DFT results

According to HSE06-D3(BJ)//r²SCAN+rVV10, the reaction O-H* + BCl3 → O-BCl2* + HCl (first ligand exchange) on wurtzite-structure ZnO(0001), hydroxylated, with a bridging OH density of 5.6 nm⁻² (computational cell spanning 1.08 nm^2) (remark: not checked against measurements; other bonds change too; the polar slab has an unscreened field) has a ΔE_rxn (separated reactants → separated products) of -1.57 eV, a ΔE (separated reactants → adsorbed products, before desorption) of -2.05 eV and a gaseous product desorption energy of 0.48 eV.

At the DD-RSH-CAM level, a manganese atom occupying a zirconium lattice site in Pb2ZrTiO6 (R3m, No. 160) (remark: the carriers may be the host's own; a charge may not be stable; a further charge may be stable; this method missed its lab check) shows a lowest stable charge state of -3 e.

According to hybrid DFT (HSE06), La on Hf's site next to Mg on Hf's site in HfO2 (Pca21) (charge 0, spin 1/2, about C1 symmetry, nucleus: O with 2 Hf at 2.03 Å and 1 La at 2.37 Å, 2.54 Å from the atom with the most spin) (remark: the electron may be partly the host's own) has a ¹⁷O Fermi contact term of -13.3 MHz, an axial component of the ¹⁷O hyperfine tensor, (A∥ − A_iso)/2 of -13.9 MHz, a spin-up minus spin-down electron count in the atom's Voronoi cell of 0.080 electrons, a s-orbital spin population in the atom's PAW sphere of 0.002 electrons and a p-projected spin magnetization within the atom's PAW sphere of 0.071 electrons.

According to DFT (r2SCAN), an O atom (bonded to 2 In and 1 Zn; to 2 In and 2 Zn without the defect; 3.86 Å from the defect) at an O vacancy (charge +2; the missing O was bonded to 2 In and 1 Zn; nearest metals In at 2.1 Å, Zn at 2.2 Å, In at 2.3 Å, Zn at 2.6 Å and Zn at 3.2 Å) in amorphous indium-zinc oxide (1:2 In:Zn) (remark: such values missed their lab check; a learned potential made the glass) has a ¹⁷O C_Q of 4.24 MHz and an electric field gradient asymmetry parameter of 0.26.

According to r²SCAN+rVV10, the band of the Si-Si stretch of SiH3 bonded to Si (one mode per cell) at the reacting site after the step Si2H6(g) → Si2H5* + H* (at neighbouring atoms of two dimers in one row (bare Ge and bare Ge)) on clean Ge(001)-2×1 (2.6 nm² cell) (remark: not checked against measurements; the product may have lower forms) has an IR intensity per cell from the dynamic dipole normal to the surface of 0.9 km/mol.

According to HSE06-D3(BJ)//r²SCAN+rVV10, the reaction Si2H6(g) → SiH3* + SiH3* (dissociative adsorption; SiH3 goes to the Ga atom and SiH3 to the P atom) at the two atoms of one dimer (bare Ga and bare P) on clean GaP(001)-2×4 with mixed dimers (2.36 nm² cell) (remark: r2SCAN+rVV10 missed its lab check on barriers; the path's product lies well above the lowest) has an E_act (adsorbed reactants → TS) of 0.95 eV, a ΔE‡ relative to separated reactants of 0.39 eV, an E_a (reverse) of 0.50 eV and an overall reaction barrier, taken as the largest uphill energy difference from any earlier to any later state of 0.95 eV.

According to hybrid DFT (HSE06), a regular Si-Si bond with added H and OH near the interface of SiO2 on Si0.5Ge0.5(001) strained to Si (d_int = 1.6 Å (in Si0.5Ge0.5, from interface #1)) (remark: one site in one model; a lower structure may be missing; its rebonding leaves an atom further out short of a bond; its depth differs with its charge; not checked against measurements) has a binding energy (positive if bound) relative to a free H atom and a free OH radical (charge +1 before and after) of 6.06 eV.

At the HSE06 on r²SCAN geometries level, an O atom (bonded to 1 In, 1 Ga and 1 Zn; to 2 In, 1 Ga and 1 Zn without the defect; 3.69 Å from the defect) at interstitial H (charge -1; as a hydroxyl; nearest metals Zn at 2.6 Å, In at 2.7 Å, Ga at 2.8 Å, In at 2.9 Å and In at 2.9 Å) in amorphous In-Ga-Zn oxide (In:Ga:Zn = 5:1:6) (remark: such values missed their lab check; a learned potential made the glass; it may ionize in a larger cell; metals trap two of the electrons, and in HSE06 such forms are almost never as stable as charge +1) shows a ¹⁷O C_Q of 3.70 MHz.